According to RPA@r²SCAN, Hf$_{2}$ZrC [C2/m] has an E$_{mix}$ (ref. Zr$_{3}$C and Hf$_{3}$C, both Immm) of 6.652 meV per atom.